DFT results

[r²SCAN (on a learned potential's structures, which DFT didn't relax again where its forces were small, with any size correction from that potential's own relaxations)] AgNiF3 [Pnma], ion: F, by: vacancy, directions: 3: activation barrier for fluorine vacancy migration in three dimensions = 0.57 eV
[r²SCAN (on a learned potential's structures, which DFT didn't relax again where its forces were small, with any size correction from that potential's own relaxations)] orthorhombic SmF3: activation barrier for fluorine vacancy migration in three dimensions = 0.26 eV